Simulation summary

* amorphous InGaZnO4, O atom (bonded to 1 In, 1 Ga and 2 Zn; 3.89 Å from the defect) at interstitial H (charge -1; as a hydroxyl; nearest metals Ga at 2.5 Å, Ga at 2.7 Å, In at 2.8 Å, Ga at 3.2 Å and Zn at 3.2 Å): r²SCAN (remark: not checked against measurements; a learned potential made the glass; it may ionize in a larger cell; metals trap two of the electrons, and in HSE06 such forms are almost never as stable as charge +1; includes a lasting rearrangement of the glass; without the cell's charged background, about 0.2 eV higher per unit of positive charge; with the core hole its sign may differ) initial-state O 1s binding-energy shift (relative to its element's mean in the defect-free film) 0.16 eV, initial-state O 1s binding-energy shift (relative to the same atom without the defect) -0.05 eV
* amorphous In-Ga-Zn oxide (In:Ga:Zn = 10:1:1), O atom (bonded to 3 In and 1 Zn; 3.35 Å from the defect) at an O vacancy holding two H (charge 0; as two H on metals; the missing O was bonded to 3 In and 1 Zn; nearest metals In at 2.1 Å, In at 2.2 Å, Zn at 2.3 Å, In at 3.1 Å and In at 3.2 Å): r²SCAN (remark: not checked against measurements; a learned potential made the glass; with the core hole its sign may differ) initial-state O 1s binding-energy shift (relative to its element's mean in the defect-free film) -0.34 eV, initial-state O 1s binding-energy shift (relative to the same atom without the defect) -0.51 eV
* amorphous In-Ga-O with In:Ga = 1:5, O atom (bonded to 2 In and 1 Ga; 3.40 Å from the defect) at an O vacancy holding one H (charge -1; as H on metal; the missing O was bonded to 1 In and 3 Ga; nearest metals Ga at 1.5 Å, Ga at 2.1 Å, Ga at 2.1 Å, In at 2.3 Å and In at 3.5 Å): r²SCAN (remark: not checked against measurements; a learned potential made the glass; metals trap two of the electrons, and in HSE06 such forms are almost never as stable as charge +1; without the cell's charged background, about 0.2 eV higher per unit of positive charge; with the core hole its sign may differ) initial-state O 1s binding-energy shift (relative to its element's mean in the defect-free film) -0.10 eV, initial-state O 1s binding-energy shift (relative to the same atom without the defect) 0.20 eV
* amorphous In-Ga-O with In:Ga = 1:1, O atom (bonded to 2 In and 1 Ga; 2.73 Å from the defect) at interstitial H (charge +1; as a hydroxyl; nearest metals In at 2.7 Å, In at 2.7 Å, Ga at 2.8 Å, In at 2.8 Å and In at 2.9 Å): r²SCAN (remark: not checked against measurements; a learned potential made the glass; includes a lasting rearrangement of the glass; without the cell's charged background, about 0.2 eV higher per unit of positive charge; with the core hole its sign may differ) initial-state O 1s binding-energy shift (relative to its element's mean in the defect-free film) 0.01 eV, initial-state O 1s binding-energy shift (relative to the same atom without the defect) 0.15 eV
* amorphous In-Ga-Zn-O (In:Ga:Zn = 2:1:2), O atom (of a hydroxyl; neighbours In at 2.08 Å (which has 4 O), In at 2.15 Å (6 O); H at 0.985 Å; 0.98 Å from the defect) at interstitial H (charge +1; as a hydroxyl; nearest metals Ga at 2.4 Å, In at 2.4 Å, In at 2.7 Å, Zn at 2.8 Å and Zn at 3.0 Å): r²SCAN (remark: not checked against measurements; a learned potential made the glass; without the cell's charged background, about 0.2 eV higher per unit of positive charge; with the core hole its sign may differ) initial-state O 1s binding-energy shift (relative to its element's mean in the defect-free film) 0.40 eV, initial-state O 1s binding-energy shift (relative to the same atom without the defect) 1.29 eV
* amorphous Ga-Zn-O with Ga:Zn = 2:1, O atom (bonded to 3 Ga; 3.30 Å from the defect) at interstitial H (charge +1; as a hydroxyl; nearest metals Zn at 2.2 Å, Zn at 2.4 Å, Zn at 2.5 Å, Ga at 2.7 Å and Zn at 2.9 Å): r²SCAN (remark: not checked against measurements; a learned potential made the glass; without the cell's charged background, about 0.2 eV higher per unit of positive charge; with the core hole its sign may differ) initial-state O 1s binding-energy shift (relative to its element's mean in the defect-free film) -0.52 eV, initial-state O 1s binding-energy shift (relative to the same atom without the defect) 0.11 eV
* amorphous In-Ga-Zn oxide (In:Ga:Zn = 1:2:1), O atom (bonded to 1 In and 2 Ga; 2.11 Å from the defect) at interstitial H (charge +1; as a hydroxyl; nearest metals Ga at 2.4 Å, Zn at 2.7 Å, In at 2.7 Å, Ga at 2.8 Å and In at 3.0 Å): r²SCAN (remark: not checked against measurements; a learned potential made the glass; without the cell's charged background, about 0.2 eV higher per unit of positive charge; with the core hole its sign may differ) initial-state O 1s binding-energy shift (relative to its element's mean in the defect-free film) 0.79 eV, initial-state O 1s binding-energy shift (relative to the same atom without the defect) 0.34 eV
* amorphous In-Ga-Zn-O (In:Ga:Zn = 4:2:3), O atom (bonded to 2 In and 2 Zn; 3.76 Å from the defect) at interstitial H (charge -1; as a hydroxyl; nearest metals Zn at 2.3 Å, Ga at 2.3 Å, Zn at 2.6 Å, Zn at 2.7 Å and In at 2.7 Å): r²SCAN (remark: not checked against measurements; a learned potential made the glass; metals trap two of the electrons, and in HSE06 such forms are almost never as stable as charge +1; without the cell's charged background, about 0.2 eV higher per unit of positive charge; with the core hole its sign may differ) initial-state O 1s binding-energy shift (relative to its element's mean in the defect-free film) 0.12 eV, initial-state O 1s binding-energy shift (relative to the same atom without the defect) -0.21 eV
* amorphous In-Ga-Zn-O (In:Ga:Zn = 1:3:6), O atom (neighbours Ga at 1.82 Å (which has 4 O), Zn at 1.95 Å (4 O), Zn at 1.99 Å (4 O); 2.77 Å from the defect) at an O vacancy (charge +2; the missing O was bonded to 1 In, 2 Ga and 1 Zn; nearest metals Zn at 2.3 Å, In at 2.6 Å, Ga at 2.8 Å, Ga at 2.9 Å and Ga at 3.1 Å): r²SCAN (remark: not checked against measurements; a learned potential made the glass; without the cell's charged background, about 0.2 eV higher per unit of positive charge; with the core hole its sign may differ) initial-state O 1s binding-energy shift (relative to its element's mean in the defect-free film) 0.14 eV, initial-state O 1s binding-energy shift (relative to the same atom without the defect) -0.50 eV
* Ga₂O₃ in the amorphous state, O atom (bonded to 3 Ga; 2.72 Å from the defect) at an O vacancy (charge +2; the missing O was bonded to 4 Ga; nearest metals Ga at 2.1 Å, Ga at 2.2 Å, Ga at 2.3 Å, Ga at 2.4 Å and Ga at 3.3 Å): r²SCAN (remark: not checked against measurements; a learned potential made the glass; without the cell's charged background, about 0.2 eV higher per unit of positive charge; with the core hole its sign may differ) initial-state O 1s binding-energy shift (relative to its element's mean in the defect-free film) 0.37 eV, initial-state O 1s binding-energy shift (relative to the same atom without the defect) 0.33 eV
* amorphous In-Ga-Zn oxide (In:Ga:Zn = 4:1:1), O atom (neighbours Ga at 1.83 Å (which has 5 O), In at 2.09 Å (6 O), In at 2.18 Å (5 O)), defect-free, quenched sample 3: r²SCAN (remark: not checked against measurements; a learned potential made the glass) initial-state O 1s binding-energy shift (relative to its element's mean in the defect-free film) -0.47 eV
* amorphous In-Zn-O with In:Zn = 1:2, O atom (bonded to 4 Zn; 3.04 Å from the defect) at an O vacancy holding one H (charge +1; as H on metal; the missing O was bonded to 1 In and 3 Zn; nearest metals Zn at 1.6 Å, Zn at 2.3 Å, In at 2.3 Å, Zn at 2.9 Å and Zn at 3.6 Å): r²SCAN (remark: not checked against measurements; a learned potential made the glass; includes a lasting rearrangement of the glass; without the cell's charged background, about 0.2 eV higher per unit of positive charge; with the core hole its sign may differ) initial-state O 1s binding-energy shift (relative to its element's mean in the defect-free film) -0.04 eV, initial-state O 1s binding-energy shift (relative to the same atom without the defect) 0.12 eV
* amorphous In-Zn-O with In:Zn = 1:1, O atom (bonded to 3 In and 1 Zn; 3.14 Å from the defect) at interstitial H (charge -1; as a hydroxyl; nearest metals In at 2.6 Å, In at 2.6 Å, Zn at 2.7 Å, In at 2.7 Å and Zn at 2.7 Å): r²SCAN (remark: not checked against measurements; a learned potential made the glass; the structure isn't a minimum in HSE06; it may ionize in a larger cell; metals trap two of the electrons, and in HSE06 such forms are almost never as stable as charge +1; includes a lasting rearrangement of the glass; without the cell's charged background, about 0.2 eV higher per unit of positive charge; with the core hole its sign may differ) initial-state O 1s binding-energy shift (relative to its element's mean in the defect-free film) 0.54 eV, initial-state O 1s binding-energy shift (relative to the same atom without the defect) 0.24 eV
* amorphous In-Ga-Zn-O (In:Ga:Zn = 2:1:1), O atom (bonded to 1 In, 1 Ga and 2 Zn; 3.32 Å from the defect) at an O vacancy (charge 0; the missing O was bonded to 3 In and 1 Zn; nearest metals Zn at 1.7 Å, In at 2.1 Å, In at 2.1 Å, In at 2.6 Å and In at 3.5 Å): r²SCAN (remark: not checked against measurements; a learned potential made the glass; with the core hole its sign may differ) initial-state O 1s binding-energy shift (relative to its element's mean in the defect-free film) 0.34 eV, initial-state O 1s binding-energy shift (relative to the same atom without the defect) 0.00 eV
* In₂O₃ in the amorphous state, O atom (bonded to 3 In; 3.32 Å from the defect) at an O vacancy (charge +2; the missing O was bonded to 4 In; nearest metals In at 2.2 Å, In at 2.3 Å, In at 2.3 Å, In at 2.7 Å and In at 3.6 Å): r²SCAN (remark: not checked against measurements; a learned potential made the glass; includes a lasting rearrangement of the glass; without the cell's charged background, about 0.2 eV higher per unit of positive charge; with the core hole its sign may differ) initial-state O 1s binding-energy shift (relative to its element's mean in the defect-free film) -0.01 eV, initial-state O 1s binding-energy shift (relative to the same atom without the defect) -0.13 eV
* amorphous In-Zn-O with In:Zn = 1:5, O atom (bonded to 2 In and 2 Zn; 1.79 Å from the defect) at interstitial H (charge +1; as a hydroxyl; nearest metals Zn at 2.4 Å, In at 2.8 Å, Zn at 2.8 Å, Zn at 2.8 Å and In at 2.9 Å): r²SCAN (remark: not checked against measurements; a learned potential made the glass; includes a lasting rearrangement of the glass; without the cell's charged background, about 0.2 eV higher per unit of positive charge; with the core hole its sign may differ) initial-state O 1s binding-energy shift (relative to its element's mean in the defect-free film) -0.12 eV, initial-state O 1s binding-energy shift (relative to the same atom without the defect) -0.02 eV
* amorphous In-Ga-Zn oxide (In:Ga:Zn = 3:1:2), O atom (bonded to 3 In and 1 Ga; 3.26 Å from the defect) at interstitial H (charge -1; as a hydroxyl; nearest metals In at 2.6 Å, In at 2.7 Å, In at 3.0 Å, In at 3.0 Å and In at 3.1 Å): r²SCAN (remark: not checked against measurements; a learned potential made the glass; the structure isn't a minimum in HSE06; it may ionize in a larger cell; metals trap two of the electrons, and in HSE06 such forms are almost never as stable as charge +1; includes a lasting rearrangement of the glass; without the cell's charged background, about 0.2 eV higher per unit of positive charge; with the core hole its sign may differ) initial-state O 1s binding-energy shift (relative to its element's mean in the defect-free film) 0.48 eV, initial-state O 1s binding-energy shift (relative to the same atom without the defect) -0.12 eV
* amorphous In-Zn-O with In:Zn = 5:1, O atom (of a hydroxyl; neighbours In at 2.25 Å (which has 6 O), In at 2.25 Å (6 O), In at 2.45 Å (5 O); H at 0.987 Å; 0.99 Å from the defect) at an O vacancy holding two H (charge +2; as one H on metal and a hydroxyl; the missing O was bonded to 3 In; nearest metals In at 2.1 Å, In at 2.1 Å, In at 2.3 Å, In at 3.4 Å and In at 3.6 Å): r²SCAN (remark: not checked against measurements; a learned potential made the glass; includes a lasting rearrangement of the glass; without the cell's charged background, about 0.2 eV higher per unit of positive charge; with the core hole its sign may differ) initial-state O 1s binding-energy shift (relative to its element's mean in the defect-free film) 0.55 eV, initial-state O 1s binding-energy shift (relative to the same atom without the defect) 0.47 eV
* amorphous In-Ga-Zn-O (In:Ga:Zn = 1:1:2), O atom (bonded to 1 In and 3 Zn; 3.31 Å from the defect) at an O vacancy holding one H (charge -1; as H on metal; the missing O was bonded to 1 In, 1 Ga and 2 Zn; nearest metals Zn at 2.1 Å, In at 2.3 Å, Zn at 2.3 Å, Ga at 2.5 Å and Ga at 3.4 Å): r²SCAN (remark: not checked against measurements; a learned potential made the glass; metals trap two of the electrons, and in HSE06 such forms are almost never as stable as charge +1; includes a lasting rearrangement of the glass; without the cell's charged background, about 0.2 eV higher per unit of positive charge; with the core hole its sign may differ) initial-state O 1s binding-energy shift (relative to its element's mean in the defect-free film) -0.05 eV, initial-state O 1s binding-energy shift (relative to the same atom without the defect) 0.39 eV
* amorphous In-Ga oxide (In:Ga = 1:2), O atom (bonded to 1 In and 2 Ga; 2.83 Å from the defect) at an O vacancy holding two H (charge 0; as two H on metals; the missing O was bonded to 1 In and 2 Ga; nearest metals Ga at 1.9 Å, In at 2.4 Å, In at 3.1 Å, Ga at 3.3 Å and Ga at 3.4 Å): r²SCAN (remark: not checked against measurements; a learned potential made the glass; includes a lasting rearrangement of the glass; with the core hole its sign may differ) initial-state O 1s binding-energy shift (relative to its element's mean in the defect-free film) 0.15 eV, initial-state O 1s binding-energy shift (relative to the same atom without the defect) -0.05 eV